Au2Cu3NiBi2 (space group Amm2) was studied in r2SCAN, where its ΔH_f equals 0.17 eV atom⁻¹.
Within PBEsol, Bi6O8Se (space group R-3) is found to have an absorption edge at α = 10 μm⁻¹ of 2.437 eV, an optical reflectance for 589 nm light of 30.98 %, a refractive index at 589 nm of 3.510, an Im(ñ) at 589 nm of 0.062, a refractive index at 193 nm of 1.756 and an Im(ñ) at 193 nm of 1.927.
Within PBEsol, NaZnP (space group P-6m2) is found to have a calculated energy band gap of 0.48 eV.
Ti4CoCu3 (space group I4mm) (-0.8% biaxial strain in the (001) plane) was studied in r2SCAN, where its DOS near E_F (about ±0.2 eV) equals 0.759 states/eV per atom, its ΔE vs. the undeformed cell equals 0.771 meV atom⁻¹ and its direction-averaged in-plane stress σ_ip (positive for tension) equals -1.200 GPa.
Y2MnZrS6 (space group R3) (+1.6% biaxial strain in the (10-10) plane) was studied in PBEsol+DMFT, where its maximum PM-phase persistent d-shell moment equals 4.771 μB and its largest instantaneous d-shell magnetic moment equals 4.796 μB.
Ge6SnSe8 (space group R-3) was studied in B3PW91, where its calculated lowest direct bandgap equals 1.332 eV.
dolomite MgCaC2O6 was studied in MS1 (remark: doubtful), where its hole effective mass m_h* harmonically averaged over directions equals 4.242 m_0.
Within rev-vdW-DF2, HfTiSnS6 (space group R-3) is found to have a ΔH_f of -1.16 eV atom⁻¹.
Within MS-B86bl, GaAgSr2 (space group R3m) (remark: doubtful: it includes the strain energy of another functional's geometry) is found to have a ΔH_f of -0.33 eV atom⁻¹.
Within r2SCAN, GeSnO3 (space group R3m) is found to have a ΔH_f of -1.48 eV atom⁻¹.
Pb4GeS2Se3 (space group R-3m) was studied in HSE06, where its C33 equals 86.94 GPa, its C44 equals 48.53 GPa, its Poisson's ratio (Voigt–Reuss–Hill average) equals 0.247, its speed of sound (longitudinal, polycrystalline) equals 3.666 km s⁻¹, its polycrystalline transverse sound velocity equals 2.124 km s⁻¹ and its elastic Debye temperature θ_D equals 234.7 K.
Within WC, Ni2PdTa (space group P4/mmm) is found to have a DOS near E_F (about ±0.2 eV) of 1.288 states/eV per atom and an average band velocity magnitude at E_F of 1.923 10⁵ m/s.
Within HSE06, Ga5InAg (space group P4/mmm) (biaxially strained by +2.4% in the (110) plane) is found to have an average volume per atom of 20.8 Å^3/atom.
Within HSE12s+SOC, CoAu3In4 (space group P-3m1) (remark: doubtful: the run may have ended in a false, metastable or unconverged electronic or spin state) is found to have a DOS near E_F (about ±0.2 eV) of 0.381 states/eV per atom.
Within HSE06+D3, OCl2 (space group I41/amd) is found to have an electron effective mass m* of 1.33 m_0.
Within r2SCAN, C6H6Cl6FeO9Ru2 (space group P-1) is found to have a maximum local spin moment of 3.504 μB.
Within PBEsol, vacancy-ordered double perovskite PtRb2Cl6 (+1% equibiaxial strain in (001), other strain components zero) (remark: doubtful) is found to have an electron effective mass m* of 0.72 m_0.
ReOF4 (space group C2/c) was studied in BEEF-vdW, where its ΔH_f equals -2.08 eV atom⁻¹.
Within PBEsol, Sn4Ge5Si5 (space group R3m) (biaxially strained by +2% in the (0001) plane) is found to have a ΔE vs. the undeformed cell of 8.406 meV atom⁻¹ and a direction-averaged in-plane stress σ_ip (positive for tension) of 2.682 GPa.
Within LDA, ZnRh2Ba2 (space group Immm) is found to have a DOS near E_F (about ±0.2 eV) of 0.390 states/eV per atom.
Within MACE-MPA-0 (machine-learned potential), Fe3Co3Pt2 (space group P4mm) is found to have a ΔH_f of -0.06 eV atom⁻¹.
AlInTe2 (space group Pnma) was studied in PBEsol, where its K_0 equals 20 GPa.
NiSiP2 (space group P-4m2) (+1% equibiaxial strain in (001), other strain components zero) was studied in MACE-MPA-0 (machine-learned potential), where its ΔE vs. the undeformed cell equals 1.537 meV atom⁻¹ and its direction-averaged in-plane stress σ_ip (positive for tension) equals 1.445 GPa.
ZrYGe (space group I4/mmm) was studied in r2SCAN, where its ΔH_f equals -0.80 eV atom⁻¹.
Cu3NiAl6 (space group Amm2) was studied in HSE06, where its calculated energy band gap equals 0.00 eV.
Hf2La2O5Se2 (space group I4/mmm) (biaxially strained by +0.75% in the (001) plane) was studied in r2SCAN, where its lattice strain perpendicular to the (001) planes equals -0.775 %.
Al2InP3 (space group C2/m) (P = 0.5 GPa) was studied in SCAN, where its calculated lowest direct bandgap equals 0.944 eV.
AlInB2P4 (space group I-42m) was studied in PBEsol (remark: without LO-TO splitting), where its maximum zone-center phonon frequency (no LO-TO splitting) equals 649 cm⁻¹.
Within MACE-MPA-0 (machine-learned potential), BaPbTa2O6 (space group P4/mmm) (+2% biaxial strain in the (001) plane) is found to have an average volume per atom of 14.3 Å^3/atom.
InCuAg (space group P-6m2) (P = 3 GPa) was studied in r2SCAN, where its relative volume variation equals -2.797 %.
Co4NbTi2Ge4 (space group Immm) was studied in r2SCAN, where its d_max from Ti to its first coordination shell equals 2.756 Å.
Sb6S4Se2Te3 (space group Cm) was studied in rev-vdW-DF2, where its ΔH_f equals -0.26 eV atom⁻¹.